Computed values

Calculations on an aluminum-on-cobalt substitution (Al(Co)) in cubic CoSi in P2_13, cubic with GGA-PBEsol (remark: not checked against measurements; may not be converged with the cell's size) yield an E_f − E_f,min for Al sites, Co-rich limit bounded by zero native defect formation energy of 4.11 eV, an E_f − E_f,min for Al sites, Si-rich limit bounded by zero native defect formation energy of 0.03 eV and a ΔEf relative to the most stable Al site (midpoint chemical potentials) of 2.07 eV.
Calculations on Al on Zr's site in ZrSi2 in Cmcm with r²SCAN (remark: not checked against measurements) yield an E_f − E_f,min for Al sites, Zr-rich limit bounded by zero native defect formation energy of 4.48 eV, an E_f − E_f,min for Al sites, Si-rich limit bounded by zero native defect formation energy of 0.00 eV and a ΔEf relative to the most stable Al site (midpoint chemical potentials) of 2.13 eV.
Calculations on an aluminum-on-silicon substitution (Al(Si)) in orthorhombic TiSi2 in Fddd, orthorhombic (a shortest, b intermediate, c longest) with r²SCAN (remark: not checked against measurements) yield an E_f − E_f,min for Al sites, Ti-rich limit bounded by zero native defect formation energy of 0.00 eV, an E_f − E_f,min for Al sites, Si-rich limit bounded by zero native defect formation energy of 1.93 eV and a ΔEf relative to the most stable Al site (midpoint chemical potentials) of 0.00 eV.